DFT results

Crystal; Space group; Case; Functional; Remark; Surface energy per unit area [J/m2]
BaGaAlTe4; P4/nbm; (100) surface, 12.6 Å film; PET-OMat-S (machine-learned potential); -; 0.15
ScHfRhCo(110) surface; F-43m, no. 216; slab thickness = 4.5 Å; DFT-PBEsol; -; 1.71
Ca5Pd4Au(101) surface; P4/mmm, no. 123; slab thickness = 13.7 Å; HISS; doubtful: it includes the strain energy of another functional's geometry; 1.11
Fe3Ir8; C2/m; (100) surface, 4.1 Å film; HISS; doubtful: it includes the strain energy of another functional's geometry; 3.14